Simulation summary

With r²SCAN+rVV10, we obtain for a loss peak (mostly the O-H stretch of weakly hydrogen-bonded OH bonded to Si) in the infrared difference spectrum (after less before, reacting groups only, field normal to the surface, 20 cm-1 line width) of the step O-H* + SiMe3(NMe2) → O-SiMe3* + HNMe2 on OH-terminated α-cristobalite SiO₂(101) with 4.9 single Si-OH groups per nm² (computational cell 1.6 nm² in area) (remark: not checked against measurements; the product may have lower forms) an infrared intensity lost (per cell, as that of one line of the same height) of 36 km/mol.
Calculations on a loss peak (mostly the Si-H stretch of SiH bonded to Ge and two Si) in the infrared difference spectrum (after less before, reacting groups only, field normal to the surface, 20 cm-1 line width) of the step H* + Cl* → HCl(g) (at the two atoms of one dimer (Si-H and Ge-Cl)) on Si(001)-2×1 without spectator adsorbates (computational cell 2.4 nm² in area) with r²SCAN+rVV10 (remark: not checked against measurements; the product may have lower forms) yield an infrared intensity lost (per cell, as that of one line of the same height) of 10 km/mol.